First-principles data

CH₃OH(ads) → CH₃O(ads) + H(ads) on Mo(321) at a CO precoverage of 9.0 nm⁻², cell cross-section 1.11 nm^2 by harmonic transition-state theory on rev-vdW-DF2 (remark: this method missed its lab check on clean surfaces' barriers; the layer has a lower arrangement that the search missed; the layer rearranges into a higher form than its reference, and a lower one may exist; the search may have missed a lower arrangement of the layer) => log10 of the forward rate constant in s⁻¹ (200 °C) 6.9, log10 of the forward rate constant in s⁻¹ (300 °C) 8.1, log10 of the forward rate constant in s⁻¹ (400 °C) 8.9
reaction Al(C2H5)(Cp)* → Al(Cp)* + C2H5* on Al/Ru-terminated RuAl(110) by harmonic transition-state theory on optB88-vdW//rev-vdW-DF2 (remark: the same calculation in rev-vdW-DF2 missed its lab check on barriers; an adsorbate's ring lies on the surface, and has nearly left its metal) => log10 of the forward rate constant in s⁻¹ (200 °C) 6.6, log10 of the forward rate constant in s⁻¹ (300 °C) 7.5, log10 of the forward rate constant in s⁻¹ (400 °C) 8.1, log10 of the backward rate constant in s⁻¹ (300 °C, per site at unit coverages) 11.2
the reaction Rh(acac)(cod)* → Rh(acac)* + cod* on Rh(111) precovered with 1.3 acac per nm², 1.57 nm² cell, acac: acetylacetonate, cod: 1,5-cyclooctadiene by harmonic transition-state theory on RPBE//rev-vdW-DF2 (remark: may be too fast, as any rise to the separated fragments isn't counted; the reactant is unbound in this method, so this means little) => log10 of the forward rate constant in s⁻¹ (200 °C) -9.3, log10 of the forward rate constant in s⁻¹ (300 °C) -5.1, log10 of the forward rate constant in s⁻¹ (400 °C) -2.1
reaction Ir(EtCp)(chd)* → Ir(chd)* + (EtCp)* on Ir(211), chd: 1,3-cyclohexadiene by harmonic transition-state theory on rev-vdW-DF2 (remark: this method missed its lab check on barriers; an adsorbate's ring lies on the surface, and has nearly left its metal) => log10 of the forward rate constant in s⁻¹ (200 °C) 11.9, log10 of the forward rate constant in s⁻¹ (300 °C) 12.1, log10 of the forward rate constant in s⁻¹ (400 °C) 12.3
the reaction Zr(CH2)* → Zr* + CH2* on Al-terminated D023-ZrAl3(110) by harmonic transition-state theory on RPBE//rev-vdW-DF2 => log10 of the forward rate constant in s⁻¹ (200 °C) 4.2, log10 of the forward rate constant in s⁻¹ (300 °C) 5.7, log10 of the forward rate constant in s⁻¹ (400 °C) 6.8, log10 of the backward rate constant in s⁻¹ (300 °C, per site at unit coverages) 5.0
elementary step Rh(C₂H₄)₂* → Rh(C₂H₄)* + C₂H₄* on RhAl(110) (Al/Rh termination) precovered with 4.0 Al(CH₃) per nm², cell cross-section 1.01 nm^2 by harmonic transition-state theory on optB88-vdW//rev-vdW-DF2 (remark: the same calculation in rev-vdW-DF2 missed its lab check on clean surfaces' barriers; an adsorbed state may be short-lived) => log10 of the forward rate constant in s⁻¹ (200 °C) 8.7, log10 of the forward rate constant in s⁻¹ (300 °C) 9.7, log10 of the forward rate constant in s⁻¹ (400 °C) 10.5
the reaction Sc(N(CH3)2)3* → Sc(N(CH3)2)2* + N(CH3)2* on Al/Sc-terminated Al3Sc(111) precovered with 6.9 CH3 per nm², 2.03 nm² cell by harmonic transition-state theory on RPBE//rev-vdW-DF2 (remark: getting through the layer probably has a higher barrier; may be too fast, as any rise to the separated fragments isn't counted; the reactant is unbound in this method, so this means little) => log10 of the forward rate constant in s⁻¹ (200 °C) -14.5, log10 of the forward rate constant in s⁻¹ (300 °C) -10.2, log10 of the forward rate constant in s⁻¹ (400 °C) -7.2
step CH₃OH* → CH₃O* + H* on TMM-precovered Ru(101̄5) (2.2 TMM/nm²), 1.35 nm² cell, tmm: trimethylenemethane by harmonic transition-state theory on rev-vdW-DF2 (remark: this method missed its lab check on clean surfaces' barriers; the layer rearranges into a lower form than its reference; the layer has a lower arrangement that the search missed; counts from the reactant's rearranged layer; the top may be too high, as its layer is in a higher form than the reactant's; the search may have missed a lower arrangement of the layer) => log10 of the forward rate constant in s⁻¹ (200 °C) 9.6, log10 of the forward rate constant in s⁻¹ (300 °C) 10.2, log10 of the forward rate constant in s⁻¹ (400 °C) 10.6, log10 of the backward rate constant in s⁻¹ (300 °C, per site at unit coverages) 1.9